Calculated properties

W(110) with adsorbed SiH4 and no other surface species or termination layer, molecularly adsorbed at 0.88 per nm²
functional: vdW-DF2
remark: partly dissociated, with a bond stretched by over 18%; at best metastable, as a reacted form is lower in r2SCAN+rVV10
shortest bond from adsorbate Si to surface W: 2.58 Å